Calculated properties

addition channel of the gas-phase OsO₄ + BCl₃ reaction leading to OsO₃(BCl₂O)Cl by CCSD(T)//ωB97X-D3(BJ) (remark: not checked against measurements) → ΔrH(298 K) 22.1 kJ/mol
unsupported 4-cation-layer slab model of the brookite TiO₂ (210) surface, indexed on a 9.2 × 5.4 × 5.1 Å cell, with 7 H2O taken up on each face per 73 Å² cell by r²SCAN+rVV10 (remark: not checked against measurements) → layer-averaged cation Bader charge (cation layer 1 from the surface, mean of top and bottom) 2.35 e, layer-averaged cation Bader charge (cation layer 2 from the surface, mean of top and bottom) 2.35 e
gaseous ScCl3(py)⁻, doublet, anion of: trichloro(pyridine)scandium by ωB97X-D3(BJ) → distance from the scandium centre to a ligand chlorine atom 2.356 Å, Sc–N distance 2.063 Å, smallest Cl–Sc–Cl valence angle 110 °, ∠(Cl–Sc–Cl)_max 114 °, smallest angle subtended at scandium by its chlorine and nitrogen neighbours 106 °, maximum Cl–Sc–N valence angle 108 °
initially bare Al(100), after adsorbing 0.8 Br per nm², 1.27 nm² cell by r²SCAN+rVV10 (remark: this method missed its lab check on level shifts) → electronic work function 4.46 eV, ΔWF vs. unmodified surface 0.04 eV
As vacancy in the interfacial region between Al₂O₃ and the In-terminated InAs(001) substrate, 2.0 Å into the InAs from interface 1, the upper cation-terminated (001) face of InAs against Al2O3, at a site bonded to 4 In by HSE06 hybrid DFT (remark: one site in one model; one charge is only metastable; a nearby site is lower; a lower state of another sort isn't counted; includes a wider rearrangement of the stack; the defect moves or rebonds away from this site; not converged with the cell's size; a charge may be bound only by the small cell; this method missed its lab check) → vertical transition level relative to the valence band maximum of InAs, q = 0 → +1 0.90 eV, structural relaxation energy after vertical charging, q = 0 to q = +1 0.21 eV, 1D configuration coordinate offset ΔQ, charge states +1/0 4.0 amu^½ Å
Nb_3/H:Si(100)-(2×1), each dimer atom singly H-capped, lowest form found, including any reaction with the surface by DFT (PBEsol) (remark: the same calculation in r2SCAN+rVV10 missed its lab check; an atom lies within the surface; it reacts with the surface, and a lower structure may well be missing; the program warned about an electronic state) → average binding energy per atom of the supported cluster, free-atom reference (positive = bound) 6.43 eV
NH₂NH on MeCp-covered Rh(211) (MeCp coverage 1.7 nm⁻²), 1.78 nm² cell by RPBE//rev-vdW-DF2 (remark: the same calculation in rev-vdW-DF2 missed its lab check on clean surfaces; the layer has a lower arrangement that the search missed; the clean surface was searched harder than the layer; the clean surface's cell may differ in width) → ΔE_ads relative to the clean surface (positive = weaker adsorption) 0.05 eV
gaseous AlF3(NCMe), name: (acetonitrile)trifluoroaluminium by binary-encounter-Bethe (BEB) theory on Hartree-Fock orbitals with an ωB97M-V threshold (remark: this method missed its lab check; its ionization threshold is unsure) → peak value of the total electron ionisation cross-section Q_ion 10.1 Å²
amorphous In-Ga-Zn oxide (In:Ga:Zn = 1:3:6), O atom (bonded to 1 In, 1 Ga and 2 Zn; 3.49 Å from the defect) at interstitial H (charge +1; as a hydroxyl; nearest metals Zn at 2.2 Å, Zn at 2.4 Å, Ga at 2.4 Å, In at 2.7 Å and Zn at 2.8 Å) by r2SCAN meta-GGA (remark: such values missed their lab check; a learned potential made the glass) → ¹⁷O QCC (C_Q) 2.72 MHz, quadrupolar asymmetry parameter ηQ 0.68
InP (indium phosphide) in F4̄3m, non-dissociated screw dislocation, Burgers vector 1/2⟨110⟩, line along ⟨110⟩, core structure: glide set, reconstructed with a double period, dipole array with cores 20 Å apart by r2SCAN meta-GGA (remark: not checked against measurements) → min. core bond angle 90 °, maximum bond angle at the dislocation core 128 °, lower bound of the signed atomic volume change (Voronoi, vs. bulk) at the core -4.2 %, maximum Voronoi volumetric strain of an atom in the core, relative to bulk 11.0 %
gaseous V(NtBu)Br3, name: tribromo(tert-butylimido)vanadium by G0W0@ωB97X-D3(BJ)//ωB97X-D3(BJ) (remark: not checked against measurements) → ionization energy of occupied level 13, counted from the highest, degenerate levels grouped 16.3 eV, ionization energy of occupied level 14, counted from the highest, degenerate levels grouped 18.5 eV, ionization energy of occupied level 15, counted from the highest, degenerate levels grouped 23.1 eV, ionization energy of occupied level 16, counted from the highest, degenerate levels grouped 23.7 eV, ionization energy of occupied level 17, counted from the highest, degenerate levels grouped 23.7 eV, ionization energy of occupied level 18, counted from the highest, degenerate levels grouped 27.8 eV
F-terminated m-ZrO₂(1̄11) (18.0 F nm⁻²), top Zr atom (originally bonded to 6 F; already out on the surface, 6.4 Å from its lattice site) carrying 1 acnac (the surface has 1 F fewer; acnac = 4-iminopent-2-en-2-olate), in a rebuilt form of the surface, 1.33 nm² cell by r²SCAN+rVV10 (remark: includes a rearrangement of the surface; the surface has many rebuilt forms, and lower ones may exist; the surface is metastable, as it has a lower form) → atomic charge of Zr from Bader analysis 2.76 e, Q_Bader(ligands, total) -0.44 e, Δz of the Zr atom (positive outward) -0.36 Å, shortest Zr-surface bond distance, d_min 2.13 Å, remaining back-bond count of the Zr atom to the surface 4
N on O's site near the interface of Al2O3 on Al0.25Ga0.75N(0001), 1.7 Å into the amorphous Al2O3 from interface 2, the N face, (000-1), of Al0.25Ga0.75N against Al2O3, at a site bonded to 3 Al, Fermi level at the VBM of Al0.25Ga0.75N, against N2 molecules and O2 molecules by HSE06 hybrid DFT (remark: one site in one model; not checked against measurements) → formation energy (q = +1) 4.74 eV, formation energy (q = 0) 5.19 eV
Re in P63/mmc, dissolved V by r2SCAN meta-GGA (remark: this method missed its lab check on differences between solutes) → equilibrium Ea for diffusion via vacancies, from the ground-state site 4.58 eV
zinc-blende cadmium telluride in F4̄3m, Zn interstitial defect (Znᵢ), with the pure elements as reservoirs by rev-vdW-DF2 with HSE06 band edges (remark: a lower state may be missing; not checked against measurements) → E_form (EF at midgap) 1.01 eV, favored charge state for the Fermi level at the gap center 2 e
amorphous Ga-Zn mixed oxide with a molar Ga-to-Zn ratio of 5:1, Ga atom (bonded to 5 O; to 4 O without the defect; 3.33 Å from the defect) at interstitial H (charge -1; as a hydroxyl; nearest metals Zn at 2.5 Å, Ga at 2.5 Å, Ga at 2.5 Å, Ga at 2.6 Å and Ga at 2.8 Å) by LAK on r²SCAN geometries (remark: such values missed their lab check; a learned potential made the glass; metals trap two of the electrons; includes a lasting rearrangement of the glass) → C_Q(⁷¹Ga) 8.6 MHz
MgO in Fm-3m, Na on Mg's site next to a vacancy of O, charge 0, spin 1/2, about C4v symmetry, nucleus: O with 6 Mg at 2.09 to 2.14 Å, 3.67 Å from the atom with the most spin, mean of 4 alike by r²SCAN on HSE06 geometries → Voronoi spin population of the atom 0.021 electrons
α-cristobalite SiO₂(101) with 4.9 NH₂ per 100 Å², etch step (*O)3Si(OH) + H2O(g) → (*O)2Si(OH)2 + *OH (H2O breaking the Si-O back bond, with a neighbouring group of the surface as the proton's relay), 1.63 nm² cell by rev-vdW-DF2//r²SCAN+rVV10 (remark: r2SCAN+rVV10 missed its lab check on barriers; a higher saddle may lie on the way; the surface is metastable, as it has a lower form) → activation energy Ea with respect to the adsorbed reactant state 1.70 eV, E(TS) − E(separated reactants) 1.19 eV, Ea,rev 1.15 eV
zircon (ZrSiO₄), F–La defect pair (FO–LaZr), charge -1, spin 1/2, about Cs symmetry, nucleus: O with 1 Si at 1.60 Å, 1 Zr at 2.19 Å and 1 La at 2.32 Å, 2.19 Å from the atom with the most spin by r²SCAN on HSE06 geometries (remark: this charge is never the stable one) → ¹⁷O NQCC -2.72 MHz, Voronoi spin population of the atom 0.008 electrons
amorphous Ga₂O₃, O atom (bonded to 3 Ga; to 2 Ga without the defect; 2.47 Å from the defect) at interstitial H (charge -1; as H on metal; nearest metals Ga at 1.7 Å, Ga at 1.8 Å, Ga at 2.6 Å, Ga at 2.9 Å and Ga at 3.2 Å) by r2SCAN meta-GGA (remark: not checked against measurements; a learned potential made the glass; usually not the lowest form at this charge; without the cell's charged background, about 0.2 eV higher per unit of positive charge; with the core hole its sign may differ) → initial-state O 1s binding energy relative to the average for oxygen in the defect-free film -0.32 eV, ΔEB(O 1s, initial state) with respect to the same site in the defect-free cell 0.04 eV
CH₃CH(CH₃)NCH₂* → CH₃CH(CH₃)NCH* + H* on the Al-terminated NiAl(100) surface by r²SCAN+rVV10//rev-vdW-DF2 (remark: the same calculation in rev-vdW-DF2 missed its lab check) → activation energy (Ea) relative to the adsorbed reactant state 0.69 eV, TS energy vs. gas-phase reactant -2.28 eV
decomposition of CoH(PF₃)₄* to CoH(PF₃)₃* + PF₃* on H-covered Co/Si-terminated CoSi(100) at 10.2 H/nm², 1.56 nm² cell by optB88-vdW//rev-vdW-DF2 (remark: the same calculation in rev-vdW-DF2 missed its lab check on clean surfaces' barriers; only an estimate, as no saddle converged) → activation energy (Ea) relative to the adsorbed reactant state 2.22 eV, TS energy vs. gas-phase reactant 1.41 eV
ZrSi₂ (zirconium disilicide) in Cmcm, V dissolved, rich limits set by the pure elements or spontaneous vacancies, ignoring other compounds by r2SCAN meta-GGA (remark: this method missed its lab check; this route is in doubt) → activation energy for Zr-vacancy-mediated diffusion at equilibrium under Zr-rich conditions, referenced to the most stable site 8.70 eV, Q (V_Zr mechanism, equilibrium, Si-rich, from the most stable site) 5.76 eV
Fd-3m Si_(1−x)Mg_x with x = 1.56% (7.7×10²⁰ substitutional Mg atoms per cm³), periodic array of neutral dopants, at the undoped r2SCAN lattice, no spin-orbit coupling by TASK on r²SCAN geometries (remark: not checked against measurements; its carriers are neither clearly free nor bound) → spin magnetic moment per dopant atom 1.76 μB, local magnetization on Mg 0.05 μB, magnetic moment on the atoms neighboring Mg 0.37 μB